First-principles data

Sc3InAlN5 in R3m | DFT-PBE | bulk elastic modulus: 198 GPa
NbWRh3Co3 in P-4m2 | SevenNet-0 (machine-learned potential) | bulk elastic modulus: 212 GPa